Calculated properties

rhombohedral MgScB (space group R$\bar{3}$m, #166) by DFT (r2SCAN) => Sc 3d PDOS at E$_{F}$ (states/eV/Sc atom) 1.25, B 2p PDOS at E$_{F}$ (states/eV/B atom) 0.13